Computed values

We ran r²SCAN on Cs2GeH3 (P3m1) and found that its polarised reflectance contrast ΔR at 555 nm is 2 points.
We ran full matrix elements in PBEsol, on HSE06's bands on Th3P4-type trizirconium tetranitride (carriers: holes) and found that its full-matrix-element hole mobility is 160 cm2/V·s.
We ran r2SCANh on LiTaSF4 (P4/nmm, no. 129) and found that its atomic volume is 16.9 Å³/atom.
We ran r2SCAN+rVV10 on CdZnSn2Sb4 (I-4, no. 82) (remark: without scattering by electrons) and found that its aa component of the lattice thermal conductivity tensor at 300 K (BTE with r2SCAN force constants) is 7.29 W m⁻¹ K⁻¹, its b-axis lattice thermal conductivity at 300 K from the Boltzmann transport equation with r2SCAN is 7.29 W m⁻¹ K⁻¹, its lattice thermal conductivity along the c axis at 300 K (BTE, r2SCAN) is 7.00 W m⁻¹ K⁻¹, its isotopically pure average lattice thermal conductivity at 300 K (r2SCAN, BTE) is 7.29 W m⁻¹ K⁻¹ and its highest principal lattice thermal conductivity (LTC) at 300 K from an r2SCAN phonon BTE calculation is 7.29 W m⁻¹ K⁻¹.
When Lu2NiB3C3Bi (R3, no. 146) is calculated with HSE06, the theoretical energy gap is 0.40 eV.
When Cs5NiO2(O2)2 (P-1, no. 2) is calculated with r2SCAN+U, the ΔH_f is -1.19 eV per atom.
When TaWGe (Ima2, no. 46) (spin-orbit: if heavy) is calculated with Eliashberg theory (on r2SCAN's linear response, with PBEsol's spin-orbit correction), the superconducting critical temperature T_c from the isotropic Eliashberg equations is 4.0 K, the r2SCAN superconducting critical temperature from the anisotropic Eliashberg equations with any spin–orbit coupling (SOC) correction applied is 4.3 K, the total EPC strength is 0.72, the Allen-Dynes logarithmic average frequency ω_ln (r2SCAN, any SOC correction included) is 12.5 meV, the γ (r2SCAN, with SOC correction if any) is 6.42 mJ/(mol K²) and the clean-limit London penetration depth is 69 nm.
When Sc2GeTe (R-3m, no. 166) is calculated with r2SCAN+rVV10, the ΔH_f is -1.20 eV per atom.
We ran r²SCAN on Lu9Fe5C9 (P21/m, no. 11) and found that its theoretical energy gap is 0.00 eV.
We ran r²SCAN on ZrSnO4 (Pmmm, no. 47) (temperature: 300) and found that its lattice thermal conductivity along the c axis at 300 K (BTE, r2SCAN) is 30.82 W m⁻¹ K⁻¹.
When the (001) facet of GdMnNiCu3 (Amm2, no. 38) is calculated with r²SCAN, the surface energy per unit area is 1.52 J m⁻².
When CsInP (C2/m) is calculated with r²SCAN, the magnetic moment per atom is 0.00 Bohr magnetons per atom.